Calculated properties

rev-vdW-DF2 run on amorphous SiO2 with 4.1 OH/nm², band of the Hf-Cl stretch of Cl bonded to Hf (mixed with the torsion of OH bonded to Si; one mode per cell) at the reacting site before the step O-H* + O-HfCl3* → (O)2HfCl2* + HCl (earlier: HfCl4 binds at O-H and loses Cl as HCl), cell area 1.5 nm² (remark: such values missed their lab check in r2SCAN+rVV10; one small patch, and a learned potential made the glass; less sure, as it couples to atoms that were held) finished: harmonic wavenumber = 383 cm-1
rev-vdW-DF2 run on otherwise hydrogen-terminated Si(110) surface, band of the antisymmetric Si-H stretch of SiH2 bonded to Cl and Si (one mode per cell) at the reacting site after the step SiH2Cl2(g) → SiH2Cl* + Cl* (at two bonded surface atoms (bare Si and bare Si)), cell area 1.3 nm² (remark: the product may have lower forms) finished: harmonic wavenumber = 2167 cm-1